First-principles data

The (0001) face of Zn2Ca (P63/mmc) was studied in DFT-r2SCAN, where its surface energy equals 0.94 J/m². LaCa3Si4 (Pmm2) was studied in Meep, on r2SCAN, where its wire-grid extinction ratio at 365 nm equals 32.9 dB and its wire-grid transmittance at 365 nm equals 64 %.